Calculated properties

Q: What does PET-OMAD-S (machine-learned potential) give for Al<sub>4</sub>P<sub>2</sub>AsSb (R3m, #160) (-1.5% equibiaxial strain in (0001))?
A: The average κ<sub>L</sub> at 300 K is 18.85 W/(m·K), the lattice thermal conductivity perpendicular to the c axis at 300 K is 23.79 W/(m·K) and the average κ<sub>L</sub> at 300 K (isotopically pure) is 18.95 W/(m·K).

Task: estimate the PBEsol result for wurtzite CdSe (P6<sub>3</sub>mc, #186) (remark: doubtful).
Answer: average κ<sub>L</sub> at 300 K 7.313 W/(m·K), lattice thermal conductivity perpendicular to the c axis at 300 K 6.987 W/(m·K), c-axis lattice thermal conductivity at 300 K 7.963 W/(m·K) and average κ<sub>L</sub> at 300 K (isotopically pure) 7.499 W/(m·K)
When it is measured, the thermal conductivity is 9 W/(m K) (300 K, approximate), the thermal conductivity is 6.2 W/(m K) (hexagonal, point group 6mm, single crystal, in the basal plane, 293 K) and the thermal conductivity is 6.9 W/(m K) (hexagonal, point group 6mm, single crystal, along c, 293 K).

Q: What does PBEsol give for YIn2Ga2N5 (Imm2) (remark: doubtful)?
A: The average κ<sub>L</sub> at 300 K is 26.30 W/(m·K) and the average κ<sub>L</sub> at 300 K (isotopically pure) is 26.92 W/(m·K).

Task: estimate the PET-MAD-S 1.6+D3(BJ) (machine-learned potential) result for Al3NAs2 (I-4m2) (+4.5% biaxial strain in the (001) plane).
Answer: average κ<sub>L</sub> at 300 K 13.96 W/(m·K), lattice thermal conductivity perpendicular to the c axis at 300 K 15.92 W/(m·K) and average κ<sub>L</sub> at 300 K (isotopically pure) 13.96 W/(m·K)